Relaxed structures from a DFT study of these cases:
- an O vacancy with added Cl near the interface of amorphous HfO2 on amorphous SiO2
- an O vacancy near the interface of amorphous HfO2 on amorphous SiO2

They can include metastable forms and reference structures, such as a clean host or a free molecule. Learned potentials proposed many of the starting structures, and made any amorphous part.

A periodic cell (ClHf40O149Si35, charge +3), relaxed in HSE06:
225
Lattice="11 0 0 0 11 0 0 0 24.3671" pbc="T T T"
O 7.02 3.651 0.135
Si 7.997 2.353 0.212
Hf 8.02 7.35 0.157
Hf 3.347 10.766 0.19
O 1.215 3.28 0.587
Hf 4.368 7.592 0.81
O 0.943 8.684 0.78
O 7.03 1.246 0.978
O 9.312 2.766 1.125
Hf 10.571 4.589 1.116
O 6.255 8.064 1.246
O 1.691 0.311 1.343
O 8.734 5.784 1.482
O 8.997 8.669 1.462
Hf 7.248 10.061 1.479
Hf 10.868 10.461 1.498
O 4.036 0.913 1.847
O 3.545 9.311 1.79
O 8.993 0.112 2.03
Hf 2.347 2.158 2.023
O 0.65 5.798 2.304
O 3.42 6.72 2.386
O 4.152 3.39 2.49
Hf 5.673 1.943 2.675
O 5.82 10.812 2.945
O 7.361 3.025 3.004
O 0.064 1.154 3.091
Hf 9.201 1.852 3.135
Hf 1.546 7.611 3.067
O 0.161 9.149 3.086
Hf 7.924 4.96 3.178
O 9.802 4.087 3.253
O 7.519 9.201 3.377
Hf 3.715 10.44 3.425
O 1.425 3.333 3.454
Hf 4.058 5.147 3.542
Hf 9.291 8.35 3.458
O 6.006 5.569 3.553
O 2.561 0.999 3.882
Hf 0.378 4.9 4.321
O 8.322 6.7 4.324
O 2.773 8.698 4.337
O 8.164 0.605 4.437
O 10.894 7.048 4.365
O 2.186 5.899 4.515
O 5.404 1.687 4.643
Hf 6.599 10.187 4.87
Hf 1.074 1.789 4.95
O 9.975 2.307 5.232
O 3.994 3.958 5.25
O 4.591 10.242 5.229
O 7.603 4.474 5.444
O 4.465 6.376 5.436
O 6.087 8.256 5.443
O 9.3 9.105 5.441
Hf 6.555 6.299 5.581
O 1.35 3.773 5.935
O 0.254 0.114 6.045
O 10.193 5.229 6.029
Hf 4.051 8.417 6.016
Hf 9.176 0.336 6.119
Hf 9.859 7.243 6.169
Hf 4.45 2.247 6.282
Hf 2.875 5.264 6.381
O 2.442 1.687 6.565
Hf 8.996 3.617 6.612
O 7.228 10.695 6.743
O 8.034 6.819 7.001
O 0.482 7.953 7.124
O 8.337 1.828 7.175
O 2.705 9.717 7.318
O 3.163 7.016 7.388
O 5.91 2.915 7.606
Hf 0.782 9.914 7.603
O 4.749 0.687 7.693
O 3.52 3.795 7.804
O 5.051 8.744 7.865
Hf 1.652 2.983 7.958
O 10.71 3.164 7.978
O 5.778 5.814 8.029
O 1.338 5.255 8.052
O 9.563 10.421 8.13
Hf 6.708 1.057 8.242
O 8.622 4.293 8.596
O 10.603 0.322 8.65
Hf 1.722 7.223 8.809
Hf 7.727 6.132 8.859
Hf 4.11 10.202 8.859
Hf 5.025 4.051 9.24
O 9.745 6.548 9.204
Hf 10.667 4.701 9.336
Hf 4.848 7.303 9.274
Cl 2.191 0.93 9.439
O 0.538 8.809 9.473
O 3.15 8.436 9.602
O 6.189 10.435 9.594
O 8.191 1.524 9.685
O 6.861 7.636 9.798
O 3.648 5.783 9.852
O 5.723 2.243 10.077
O 1.303 3.584 10.197
O 6.676 4.807 10.23
Hf 9.361 0.055 10.322
O 0.973 6.212 10.493
Hf 7.883 3.245 10.642
O 8.939 9.12 10.692
O 9.821 3.725 10.941
Hf 10.444 7.72 10.883
O 3.883 3.631 11.014
Hf 6.906 9.237 11.084
O 3.99 10.652 11.146
O 5 8.267 11.205
O 10.692 0.828 11.383
Hf 4.284 1.709 11.532
Hf 2.517 5.069 11.492
O 7.715 0.01 11.887
Hf 0.336 2.612 11.853
O 9.106 6.545 11.899
Si 4.192 9.351 12.12
O 2.388 1.829 12.375
O 7.826 2.557 12.444
O 0.423 7.978 12.539
O 5.578 1.422 12.897
O 1.037 4.339 12.906
O 7.348 8.117 12.928
Si 7.192 1.166 12.955
O 3.451 5.939 12.988
O 2.994 8.892 13.044
O 5.501 9.722 13.088
Si 8.506 6.987 13.311
O 0.337 2.06 13.777
Si 1.815 1.458 13.902
Si 0.14 7.608 14.088
Si 6.253 8.626 14.076
O 1.768 10.887 14.086
O 7.747 5.862 14.164
O 9.651 4.165 14.251
O 5.32 7.368 14.301
O 9.534 7.795 14.264
O 7.668 0.766 14.423
Si 0.247 4.534 14.403
Si 4.307 6.072 14.355
Si 2.312 9.437 14.435
O 0.48 6.118 14.539
O 5.068 4.654 14.574
O 2.831 2.143 14.915
O 1.072 8.576 14.961
Si 8.423 4.757 15.159
O 7.111 9.339 15.221
O 3.45 9.476 15.566
O 7.219 3.815 15.713
O 3.499 6.363 15.732
Si 7.744 10.8 15.706
O 0.723 3.911 15.802
Si 5.609 3.955 15.955
O 4.944 2.512 16.272
O 9.236 10.874 16.328
Si 3.403 2.055 16.434
O 9.153 5.444 16.413
O 0.302 1.486 16.849
O 6.768 0.276 16.879
O 3.113 0.591 17.012
Si 0.886 2.998 17.13
Si 3.38 10.018 17.102
O 5.095 4.886 17.186
Si 4.24 6.273 17.187
O 2.49 3.002 17.371
O 5.367 7.411 17.395
Si 10.04 0.684 17.502
O 4.772 9.872 17.818
Si 8.953 5.743 17.985
O 2.375 9.115 17.975
Si 6.208 10.442 18.133
O 7.661 6.621 18.188
O 9.153 1.828 18.262
O 3.145 6.547 18.337
O 0.139 3.515 18.471
O 10.23 6.551 18.523
O 7.074 9.117 18.477
Si 6.487 7.605 18.551
O 10.468 10.645 18.667
O 8.696 4.368 18.78
Si 9.675 3.136 19.082
Si 2.62 7.919 19.057
O 6.102 0.414 19.386
O 1.243 7.614 19.772
Si 10.702 7.245 19.891
O 5.939 7.22 20.028
Si 9.935 10.217 20.141
O 3.652 8.399 20.225
O 9.893 8.61 20.226
O 8.471 10.812 20.432
Si 7.061 0.544 20.654
O 9.663 2.909 20.701
O 7.201 2.119 20.895
O 10.51 6.186 21.111
Si 4.748 7.554 21.069
O 10.91 10.851 21.274
O 3.996 6.236 21.641
Si 8.37 2.884 21.681
O 6.324 10.88 21.917
O 7.823 4.345 22.102
O 5.423 8.421 22.295
Si 0.404 0.313 22.721
O 0.973 1.846 22.662
O 2.582 4.102 22.747
O 5.197 4.186 22.703
Si 10.638 6.574 22.669
O 0.967 7.543 22.743
Si 3.877 5.124 22.825
Si 6.156 9.705 22.967
O 8.579 2.059 23.09
O 9.37 7.406 23.149
O 1.703 10.274 23.086
Si 6.665 4.604 23.214
Si 1.964 2.815 23.51
O 10.761 5.317 23.699
O 6.706 6.121 23.698
Si 1.591 8.666 23.666
O 3.203 8.615 23.824
O 7.51 9.337 23.791
O 10.455 0.002 23.966
O 3.098 1.841 24.153
O 3.888 5.916 24.229
O 5.282 10.302 24.221

A periodic cell (ClHf40O149Si35, charge +3), relaxed in HSE06:
225
Lattice="11 0 0 0 11 0 0 0 24.3671" pbc="T T T"
O 7.013 3.654 0.096
Hf 8.036 7.345 0.119
Si 7.986 2.354 0.173
Hf 3.325 10.741 0.2
O 1.181 3.259 0.585
O 0.837 8.674 0.588
Hf 4.356 7.583 0.855
O 7.043 1.238 0.965
O 9.301 2.791 1.076
Hf 10.58 4.615 1.101
O 6.257 8.036 1.241
O 1.646 0.23 1.31
Hf 10.834 10.343 1.336
O 9.027 8.684 1.424
O 8.74 5.796 1.467
Hf 7.264 10.057 1.47
O 3.469 9.262 1.838
O 3.994 0.881 1.863
O 9.049 0.109 1.994
Hf 2.243 2.079 2.032
O 0.663 5.807 2.32
O 3.435 6.688 2.444
O 4.179 3.36 2.505
Hf 5.666 1.93 2.675
O 5.815 10.786 2.93
O 0.177 1.405 2.971
O 7.376 3.008 2.974
O 0.213 9.108 3.009
Hf 9.242 1.863 3.071
O 9.823 4.101 3.232
Hf 7.918 4.941 3.154
Hf 1.605 7.588 3.157
O 7.562 9.197 3.348
Hf 9.338 8.331 3.429
O 1.563 3.424 3.493
Hf 3.72 10.423 3.454
Hf 4.039 5.073 3.579
O 5.995 5.541 3.551
O 2.561 0.97 3.893
Hf 0.391 4.921 4.321
O 8.341 6.693 4.305
O 8.183 0.612 4.373
O 10.912 7.053 4.389
O 2.778 8.696 4.421
O 2.202 5.907 4.586
O 5.414 1.676 4.653
Hf 6.632 10.187 4.838
Hf 1.12 1.872 4.927
O 10.003 2.315 5.211
O 4.628 10.225 5.243
O 3.996 3.935 5.309
O 7.614 4.463 5.398
O 6.125 8.252 5.417
O 9.332 9.091 5.39
O 4.511 6.343 5.525
Hf 6.582 6.3 5.539
O 0.312 0.117 5.772
O 1.363 3.756 5.992
O 10.204 5.236 6.024
Hf 9.214 0.368 6.067
Hf 4.102 8.387 6.053
Hf 9.819 7.239 6.178
Hf 4.483 2.236 6.315
Hf 2.871 5.244 6.469
O 2.478 1.644 6.58
Hf 9.001 3.627 6.583
O 7.256 10.704 6.713
O 8.009 6.771 7.024
O 0.464 7.972 7.107
O 8.354 1.837 7.154
O 2.762 9.725 7.349
Hf 0.796 9.963 7.307
O 3.097 7.043 7.38
O 5.939 2.89 7.663
O 4.756 0.692 7.752
O 3.509 3.74 7.886
O 5.088 8.648 7.901
O 9.88 10.534 7.858
Hf 1.641 2.869 7.987
O 10.719 3.135 7.955
O 1.334 5.308 8.065
Hf 6.771 1.008 8.241
O 5.765 5.779 8.192
O 8.678 4.298 8.532
O 1.016 0.745 8.738
Hf 1.68 7.33 8.785
Hf 7.727 6.083 8.927
Hf 4.195 10.151 8.861
O 9.765 6.567 9.2
Hf 5.08 4.034 9.295
Hf 10.691 4.71 9.287
Hf 4.887 7.303 9.421
O 0.449 8.991 9.474
O 6.207 10.407 9.525
O 3.155 8.42 9.644
O 8.356 1.239 9.675
Hf 9.891 10.911 9.819
Cl 2.18 0.438 9.888
O 3.722 5.766 9.929
O 6.899 7.599 9.893
O 5.841 2.209 10.185
O 1.332 3.532 10.154
O 6.808 4.672 10.262
O 0.994 6.268 10.478
Hf 7.935 3.021 10.631
O 9.031 9.323 10.665
O 9.823 3.739 10.899
Hf 10.416 7.744 10.878
O 3.915 3.639 11.053
Hf 7.026 9.369 11.055
O 10.798 0.903 11.174
O 4.03 10.792 11.227
O 5.055 8.465 11.255
Hf 2.532 5.104 11.512
Hf 4.38 1.808 11.709
Hf 0.313 2.652 11.835
O 8.98 6.71 11.847
O 7.284 10.998 12.121
Si 4.183 9.455 12.213
O 2.41 1.883 12.409
O 7.911 2.496 12.472
O 0.366 7.942 12.542
O 1.035 4.392 12.893
O 3.46 5.992 12.996
O 7.25 8.239 12.965
O 2.873 8.937 12.953
Si 7.125 1.242 13.138
O 5.559 1.721 13.185
Si 8.398 7.08 13.294
O 5.256 9.812 13.392
O 0.308 2.113 13.755
Si 1.769 1.464 13.893
O 1.596 10.893 13.977
O 7.707 5.88 14.1
Si 0.064 7.605 14.097
O 9.627 4.184 14.223
Si 6.178 8.717 14.167
O 9.464 7.822 14.257
Si 0.222 4.541 14.392
Si 4.302 6.104 14.384
O 5.332 7.383 14.393
Si 2.193 9.47 14.359
O 7.667 0.883 14.59
O 5.026 4.662 14.571
O 0.42 6.127 14.563
O 0.994 8.591 14.944
O 2.8 2.033 14.956
Si 8.391 4.791 15.11
O 7.111 9.402 15.282
O 3.32 9.572 15.486
O 7.197 3.841 15.674
O 0.715 3.909 15.783
O 3.468 6.362 15.754
Si 7.82 10.819 15.781
Si 5.587 3.943 15.932
O 4.952 2.482 16.243
O 9.368 10.845 16.258
O 9.113 5.488 16.365
Si 3.415 2.029 16.46
O 0.38 1.478 16.843
Si 3.411 10.027 17.038
O 7.021 0.272 17.091
O 3.139 0.603 17.134
Si 0.918 3.008 17.116
O 5.059 4.845 17.179
Si 4.186 6.218 17.217
O 2.522 3.042 17.346
Si 10.11 0.663 17.463
O 5.291 7.355 17.508
O 4.916 9.863 17.464
Si 8.937 5.73 17.95
O 2.489 9.093 17.959
O 9.216 1.807 18.211
O 7.614 6.549 18.196
Si 6.235 10.37 18.158
O 3.066 6.47 18.353
O 0.174 3.514 18.462
O 10.201 6.561 18.487
Si 6.448 7.511 18.626
O 7.017 9.024 18.591
O 10.481 10.605 18.63
O 8.72 4.334 18.717
Si 9.703 3.115 19.044
Si 2.623 7.888 19.04
O 5.957 0.26 19.456
O 1.21 7.674 19.722
Si 10.68 7.253 19.855
O 5.936 7.092 20.107
Si 9.907 10.209 20.094
O 3.674 8.354 20.198
O 9.854 8.603 20.213
O 8.433 10.802 20.363
Si 7.011 0.503 20.639
O 9.647 2.879 20.662
O 7.174 2.087 20.811
O 10.498 6.182 21.07
Si 4.736 7.523 21.097
O 10.896 10.867 21.202
Si 8.337 2.848 21.619
O 3.936 6.254 21.703
O 7.796 4.311 22.035
O 6.353 10.91 21.981
O 5.408 8.442 22.285
Si 0.424 0.32 22.636
O 0.986 1.855 22.614
Si 10.668 6.575 22.625
O 1.025 7.514 22.618
O 5.185 4.194 22.687
O 2.578 4.1 22.79
Si 3.867 5.121 22.865
O 8.534 2.038 23.041
Si 6.143 9.704 22.986
O 1.728 10.277 22.99
O 9.419 7.42 23.141
Si 6.668 4.598 23.165
Si 1.95 2.802 23.517
Si 1.6 8.662 23.546
O 6.749 6.122 23.626
O 10.794 5.335 23.68
O 3.196 8.609 23.837
O 7.507 9.324 23.792
O 10.45 0.013 23.862
O 3.059 1.806 24.17
O 3.917 5.9 24.278
O 5.275 10.27 24.26

A periodic cell (ClHf40O149Si35, charge +2, net moment 1 μB), relaxed in HSE06:
225
Lattice="11 0 0 0 11 0 0 0 24.3671" pbc="T T T"
O 7.013 3.661 0.079
Hf 8.028 7.346 0.119
Si 7.98 2.357 0.167
Hf 3.316 10.743 0.203
O 0.804 8.694 0.549
O 1.172 3.263 0.578
O 7.034 1.243 0.949
Hf 4.337 7.583 0.87
O 9.295 2.799 1.064
Hf 10.576 4.626 1.115
O 6.242 8.027 1.222
O 1.636 0.234 1.292
Hf 10.824 10.347 1.331
O 9.021 8.694 1.407
O 8.73 5.811 1.475
Hf 7.264 10.068 1.465
O 3.461 9.266 1.842
O 3.99 0.881 1.855
O 9.039 0.121 1.978
Hf 2.236 2.082 2.029
O 0.657 5.816 2.321
O 4.168 3.362 2.5
O 3.428 6.693 2.46
Hf 5.657 1.936 2.678
O 0.173 1.422 2.942
O 5.821 10.793 2.925
O 7.371 3.01 2.966
O 0.208 9.095 2.989
Hf 9.239 1.876 3.065
O 9.819 4.107 3.223
Hf 7.907 4.946 3.173
Hf 1.611 7.591 3.199
O 7.553 9.18 3.322
Hf 9.332 8.307 3.415
O 1.564 3.433 3.479
Hf 3.723 10.428 3.459
Hf 4.023 5.064 3.602
O 5.98 5.53 3.567
O 2.548 0.967 3.872
Hf 0.386 4.927 4.335
O 8.328 6.687 4.303
O 8.181 0.613 4.352
O 10.909 7.059 4.398
O 2.77 8.716 4.443
O 5.387 1.694 4.641
O 2.192 5.918 4.595
Hf 6.65 10.163 4.835
Hf 1.116 1.888 4.914
O 10.005 2.328 5.2
O 4.649 10.214 5.225
O 3.981 3.943 5.319
O 9.307 9.081 5.348
O 7.617 4.46 5.4
O 6.14 8.241 5.434
O 4.503 6.352 5.544
Hf 6.572 6.285 5.571
O 0.297 0.104 5.688
Hf 9.212 0.379 6.048
O 1.347 3.766 5.976
O 10.19 5.258 6.013
Hf 4.123 8.399 6.09
Hf 9.817 7.263 6.192
Hf 4.479 2.228 6.329
O 2.469 1.637 6.542
Hf 2.852 5.253 6.503
Hf 9.014 3.643 6.607
O 7.288 10.696 6.691
O 8.013 6.771 7.031
O 8.366 1.842 7.149
O 0.447 8.004 7.12
Hf 0.815 10.017 7.255
O 3.098 7.068 7.391
O 2.765 9.74 7.374
O 4.841 0.617 7.645
O 5.924 2.883 7.669
O 9.828 10.441 7.798
O 3.481 3.75 7.881
O 5.083 8.676 7.922
Hf 1.627 2.818 7.998
O 10.722 3.22 7.954
O 1.315 5.381 8.059
Hf 6.789 0.993 8.235
O 5.766 5.788 8.187
O 0.627 0.751 8.495
O 8.669 4.308 8.532
Hf 1.675 7.388 8.787
Hf 7.722 6.081 8.938
Hf 4.174 10.201 8.91
O 9.752 6.588 9.224
Hf 5.074 4.029 9.306
Hf 10.704 4.748 9.307
Hf 4.893 7.328 9.437
O 0.45 9.027 9.501
O 6.2 10.414 9.537
Cl 2.678 1.168 9.607
O 8.401 1.215 9.675
O 3.172 8.463 9.666
Hf 10.002 10.907 9.79
O 3.735 5.779 9.932
O 6.912 7.615 9.883
O 5.862 2.203 10.17
O 1.318 3.636 10.195
O 6.806 4.663 10.26
O 1.009 6.324 10.481
Hf 7.926 2.986 10.633
O 9.053 9.341 10.671
O 9.815 3.712 10.896
Hf 10.422 7.769 10.893
O 3.932 3.652 11.074
Hf 7.05 9.375 11.051
O 10.895 0.882 11.169
O 5.092 8.399 11.312
O 4.098 10.715 11.289
Hf 2.541 5.11 11.502
Hf 4.329 1.762 11.671
Hf 0.326 2.648 11.823
O 9.002 6.696 11.859
O 7.284 10.973 12.152
Si 4.222 9.409 12.261
O 2.412 1.888 12.448
O 7.882 2.478 12.481
O 0.364 7.948 12.571
O 1.042 4.389 12.899
O 3.473 5.991 13.007
O 7.276 8.223 12.98
O 2.899 8.897 12.997
Si 7.085 1.228 13.144
O 5.519 1.682 13.159
Si 8.414 7.059 13.301
O 5.271 9.769 13.464
O 0.302 2.128 13.764
Si 1.746 1.435 13.901
O 1.532 10.862 13.932
O 7.713 5.855 14.096
Si 0.071 7.583 14.118
O 9.631 4.163 14.241
Si 6.215 8.683 14.194
O 9.47 7.786 14.287
Si 0.231 4.515 14.389
Si 4.313 6.092 14.389
O 5.376 7.343 14.439
Si 2.172 9.466 14.356
O 7.619 0.88 14.609
O 5.02 4.64 14.581
O 0.424 6.103 14.578
O 2.768 1.934 15.01
O 1.001 8.565 14.973
Si 8.392 4.773 15.112
O 7.156 9.37 15.308
O 3.276 9.648 15.496
O 7.197 3.828 15.686
O 0.721 3.898 15.794
O 3.475 6.353 15.761
Si 7.831 10.807 15.78
Si 5.585 3.924 15.936
O 4.949 2.463 16.246
O 9.389 10.861 16.231
O 9.103 5.481 16.371
Si 3.417 2.004 16.491
O 0.402 1.467 16.86
O 7.066 0.239 17.119
Si 0.931 3.002 17.122
Si 3.42 10.035 17.052
O 3.178 0.608 17.244
O 5.058 4.824 17.188
Si 4.182 6.196 17.224
O 2.533 3.044 17.357
O 4.945 9.838 17.406
Si 10.118 0.658 17.454
O 5.282 7.331 17.542
Si 8.936 5.72 17.953
O 2.513 9.08 17.967
O 9.226 1.803 18.203
O 7.611 6.53 18.218
Si 6.238 10.341 18.154
O 3.055 6.446 18.357
O 0.184 3.505 18.471
O 10.198 6.557 18.489
O 7.001 8.997 18.627
O 10.469 10.591 18.619
O 8.729 4.325 18.724
Si 6.441 7.483 18.653
Si 9.711 3.105 19.044
Si 2.627 7.87 19.04
O 5.938 0.238 19.446
O 1.21 7.669 19.718
Si 10.679 7.248 19.857
O 5.935 7.058 20.134
Si 9.899 10.205 20.088
O 3.68 8.337 20.196
O 9.855 8.6 20.214
O 8.42 10.79 20.351
Si 6.996 0.489 20.626
O 9.643 2.861 20.66
O 7.166 2.074 20.792
O 10.494 6.178 21.071
Si 4.731 7.511 21.11
O 10.885 10.876 21.191
Si 8.326 2.834 21.608
O 3.917 6.253 21.715
O 7.782 4.3 22.008
O 6.34 10.903 21.971
O 5.397 8.441 22.287
Si 0.42 0.326 22.626
O 0.981 1.861 22.6
Si 10.662 6.58 22.627
O 1.022 7.517 22.6
O 5.179 4.196 22.681
O 2.571 4.101 22.789
Si 3.86 5.118 22.876
O 8.52 2.033 23.032
Si 6.133 9.704 22.986
O 1.727 10.283 22.963
Si 6.666 4.6 23.149
O 9.411 7.427 23.134
Si 1.94 2.803 23.515
Si 1.59 8.672 23.528
O 6.758 6.125 23.595
O 10.788 5.347 23.686
O 3.182 8.61 23.84
O 7.499 9.327 23.785
O 10.447 0.025 23.851
O 3.053 1.808 24.159
O 3.916 5.894 24.287
O 5.266 10.277 24.253

A periodic cell (ClHf40O149Si35, charge +1), relaxed in HSE06:
225
Lattice="11 0 0 0 11 0 0 0 24.3671" pbc="T T T"
O 7.012 3.672 0.067
Hf 8.009 7.352 0.117
Si 7.975 2.364 0.169
Hf 3.314 10.751 0.213
O 1.163 3.276 0.581
O 0.786 8.728 0.566
O 7.019 1.252 0.932
Hf 4.303 7.575 0.896
O 9.281 2.806 1.072
Hf 10.56 4.629 1.143
O 6.21 8.017 1.192
O 1.641 0.248 1.293
O 8.998 8.7 1.394
Hf 10.82 10.385 1.385
O 8.707 5.826 1.485
Hf 7.255 10.082 1.459
O 3.485 9.287 1.843
O 3.992 0.89 1.853
O 9.005 0.13 1.984
Hf 2.242 2.099 2.034
O 0.628 5.825 2.348
O 4.129 3.366 2.515
O 3.39 6.693 2.486
Hf 5.635 1.946 2.693
O 0.139 1.383 2.921
O 5.824 10.807 2.934
O 7.355 2.998 2.974
O 0.171 9.077 2.999
Hf 9.211 1.873 3.097
O 9.793 4.114 3.229
Hf 7.878 4.948 3.183
Hf 1.574 7.583 3.254
O 7.51 9.142 3.285
Hf 9.286 8.259 3.4
O 1.515 3.427 3.471
Hf 3.725 10.436 3.473
Hf 3.989 5.069 3.649
O 5.948 5.494 3.585
O 2.528 0.966 3.854
O 8.279 6.658 4.292
O 8.173 0.589 4.364
Hf 0.35 4.918 4.381
O 10.874 7.061 4.428
O 2.767 8.724 4.446
O 5.337 1.709 4.638
O 2.149 5.916 4.639
Hf 6.658 10.118 4.833
Hf 1.086 1.88 4.901
O 9.991 2.342 5.186
O 4.66 10.199 5.225
O 3.921 3.92 5.337
O 9.214 9.059 5.3
O 7.606 4.44 5.423
O 6.125 8.205 5.437
O 4.474 6.324 5.543
O 0.253 0.088 5.632
Hf 6.554 6.249 5.621
O 1.307 3.732 5.981
O 10.159 5.291 6.042
Hf 9.19 0.325 6.078
Hf 4.12 8.385 6.106
Hf 9.83 7.327 6.241
Hf 4.446 2.215 6.344
O 2.445 1.561 6.512
Hf 9.023 3.642 6.625
Hf 2.811 5.22 6.564
O 7.249 10.699 6.686
O 8.014 6.791 7.036
O 0.475 8.086 7.097
O 8.385 1.827 7.157
Hf 0.83 10.16 7.275
O 3.177 7.041 7.448
O 2.769 9.691 7.401
O 4.838 0.603 7.626
O 5.905 2.881 7.665
O 9.758 10.241 7.735
O 3.422 3.695 7.904
O 5.109 8.693 7.918
Hf 1.569 2.628 8.036
O 10.735 3.283 7.969
O 1.273 5.516 8.015
O 5.788 5.782 8.143
Hf 6.779 1.003 8.229
O 0.589 0.813 8.416
O 8.666 4.311 8.549
Hf 1.68 7.479 8.736
Hf 7.734 6.09 8.936
Hf 4.181 10.205 8.924
O 9.76 6.632 9.202
Hf 5.068 4.024 9.313
Hf 10.751 4.804 9.293
Hf 4.899 7.332 9.417
O 0.482 9.093 9.511
O 6.206 10.434 9.534
O 8.406 1.237 9.646
Cl 2.857 1.242 9.667
O 3.205 8.476 9.692
Hf 10.046 10.954 9.666
O 3.787 5.757 9.93
O 6.913 7.623 9.868
O 5.89 2.226 10.182
O 1.341 3.671 10.186
O 6.802 4.679 10.254
O 1.042 6.379 10.446
Hf 7.958 3.01 10.601
O 9.081 9.387 10.628
O 9.842 3.749 10.889
Hf 10.445 7.825 10.862
Hf 7.088 9.389 11.018
O 10.893 0.913 11.118
O 3.958 3.675 11.123
O 5.123 8.406 11.324
O 4.146 10.729 11.339
Hf 2.558 5.135 11.484
Hf 4.369 1.783 11.7
Hf 0.341 2.657 11.788
O 9.02 6.725 11.82
O 7.282 10.961 12.159
Si 4.258 9.412 12.279
O 2.437 1.888 12.461
O 7.938 2.464 12.45
O 0.378 7.948 12.558
O 1.064 4.401 12.885
O 3.484 6.022 13.001
O 7.298 8.23 12.967
O 2.916 8.914 13.002
Si 7.133 1.232 13.133
O 5.578 1.705 13.19
Si 8.433 7.061 13.266
O 5.28 9.76 13.511
O 0.316 2.163 13.754
Si 1.745 1.439 13.892
O 1.497 10.867 13.925
O 7.731 5.846 14.05
Si 0.087 7.568 14.099
Si 6.25 8.676 14.191
O 9.644 4.16 14.251
O 9.486 7.769 14.271
Si 2.163 9.479 14.341
Si 0.25 4.498 14.372
Si 4.328 6.105 14.376
O 5.42 7.33 14.45
O 7.695 0.872 14.593
O 5.014 4.641 14.57
O 0.436 6.09 14.573
O 2.76 1.908 15.027
O 1.011 8.553 14.961
Si 8.399 4.786 15.093
O 7.201 9.356 15.305
O 3.25 9.688 15.495
O 7.201 3.84 15.669
O 0.731 3.899 15.795
O 3.493 6.371 15.753
Si 7.869 10.797 15.766
Si 5.59 3.926 15.917
O 4.954 2.468 16.237
O 9.418 10.836 16.252
O 9.076 5.519 16.359
Si 3.426 2.003 16.495
O 0.42 1.462 16.867
Si 3.426 10.046 17.049
O 7.079 0.236 17.092
Si 0.943 3.003 17.119
O 5.066 4.826 17.174
Si 4.197 6.201 17.212
O 3.209 0.619 17.278
O 2.545 3.049 17.359
O 4.957 9.827 17.376
Si 10.143 0.647 17.465
O 5.306 7.324 17.543
Si 8.941 5.72 17.948
O 2.523 9.088 17.967
Si 6.247 10.341 18.125
O 9.24 1.788 18.206
O 3.069 6.453 18.346
O 7.631 6.532 18.273
O 0.193 3.499 18.471
O 10.213 6.536 18.495
O 7.005 9.001 18.62
O 10.504 10.594 18.64
O 8.733 4.308 18.687
Si 6.449 7.487 18.666
Si 9.717 3.098 19.037
Si 2.632 7.872 19.033
O 5.946 0.245 19.413
O 1.217 7.661 19.71
Si 10.688 7.238 19.862
O 5.93 7.069 20.143
Si 9.908 10.201 20.098
O 3.677 8.341 20.193
O 9.864 8.593 20.208
O 8.422 10.78 20.328
Si 6.999 0.482 20.602
O 9.641 2.869 20.654
O 7.174 2.064 20.778
O 10.505 6.178 21.083
Si 4.721 7.515 21.116
O 10.863 10.873 21.223
Si 8.322 2.833 21.603
O 3.906 6.255 21.714
O 6.337 10.889 21.938
O 7.764 4.296 21.986
O 5.377 8.45 22.288
O 0.967 1.868 22.608
Si 10.65 6.589 22.644
O 1.004 7.535 22.62
Si 0.406 0.332 22.656
O 5.166 4.198 22.676
O 2.557 4.106 22.783
Si 3.847 5.12 22.877
O 8.517 2.042 23.029
Si 6.122 9.712 22.979
O 1.719 10.294 22.972
Si 6.657 4.603 23.136
O 9.386 7.432 23.119
Si 1.928 2.811 23.523
O 6.752 6.128 23.566
Si 1.572 8.689 23.551
O 10.771 5.363 23.709
O 7.485 9.333 23.776
O 10.441 0.043 23.887
O 3.165 8.611 23.856
O 3.048 1.822 24.159
O 5.26 10.311 24.23
O 3.899 5.892 24.289
